Calculated properties

crystal, symmetry, system, functional, remark, result
orthorhombic HgO, -, "-2.4% (010) biaxial strain, out-of-plane dimension fixed", rev-vdW-DF2, doubtful, direction-averaged hole mass m_h (harmonic mean) 1.122 m_e
ScZn3AlO6, R3m, at 4.5 GPa, r²SCAN, -, direction-averaged hole mass m_h (harmonic mean) 1.207 m_e
RbLi2BrCl2, Immm, -0.8% [010] uniaxial strain, HSE, doubtful, direction-averaged hole mass m_h (harmonic mean) 1.505 m_e
C16H16N2Se4, P-1, on the lattice of C16H16N2S4, r2SCAN+D3(BJ), doubtful, direction-averaged hole mass m_h (harmonic mean) 4.268 m_e
SrMgO4, C2, ε_biax = +1% in the (100) plane, WC, -, direction-averaged hole mass m_h (harmonic mean) 1.832 m_e
PbGeSi4N8, I-4, -, GGA-PBEsol, -, direction-averaged hole mass m_h (harmonic mean) 1.425 m_e
MgPb3S4, C2/m, -, GGA-PBEsol, -, direction-averaged hole mass m_h (harmonic mean) 0.217 m_e
Ge6S2SeTe3, C2/m, -, TM, doubtful: the gap is so narrow that the bands may be inverted, direction-averaged hole mass m_h (harmonic mean) 0.035 m_e
Cs4Ag2AsSb, Amm2, -, GGA-PBEsol, -, direction-averaged hole mass m_h (harmonic mean) 1.069 m_e
B-Ta2O5, C2/c, +1% biaxial strain in the (100) plane, r²SCAN, doubtful, direction-averaged hole mass m_h (harmonic mean) 4.254 m_e
C4Se6, P21/c, pressurized to 4 GPa, rVV10, doubtful, direction-averaged hole mass m_h (harmonic mean) 0.714 m_e
Li2CdGeSe3Te, Cm, -, r²SCAN, doubtful, direction-averaged hole mass m_h (harmonic mean) 0.897 m_e
AgNa2VSe4, I-42m, -, r²SCAN, -, direction-averaged hole mass m_h (harmonic mean) 0.717 m_e
MgSnSeTe, P63mc, on the lattice of CdSnSeTe, LDA, -, direction-averaged hole mass m_h (harmonic mean) 0.425 m_e
Sr2MnO3, C2/c, -, r²SCAN, not the ground state; doubtful, direction-averaged hole mass m_h (harmonic mean) 4.228 m_e
BaPbSn2O6, Pmm2, -, TPSS, doubtful, direction-averaged hole mass m_h (harmonic mean) 1.323 m_e
LiCa2AgCl6, R3, -, LAK, doubtful, direction-averaged hole mass m_h (harmonic mean) 4.035 m_e
PbSrInSbO6, F-43m, -, MS2, doubtful, direction-averaged hole mass m_h (harmonic mean) 1.259 m_e
RnF3, P21/c, same cell size and shape as XeF3, rVV10, doubtful, direction-averaged hole mass m_h (harmonic mean) 4.176 m_e
CoPS, Pmn21, -, mBJ, -, direction-averaged hole mass m_h (harmonic mean) 0.420 m_e; median energy of optical transitions 3.837 eV
Pb2ScBiO6, R-3, -0.75% [0001] uniaxial strain, GGA-PBEsol, doubtful, direction-averaged hole mass m_h (harmonic mean) 1.302 m_e
CaMg2MnSe4, Fmmm, -, SCAN+rVV10, doubtful, direction-averaged hole mass m_h (harmonic mean) 0.740 m_e
CaO, Pm-3m, -, rSCAN, -, direction-averaged hole mass m_h (harmonic mean) 0.749 m_e
PbBeZn2Te4, P3m1, -, r²SCAN, -, direction-averaged hole mass m_h (harmonic mean) 0.351 m_e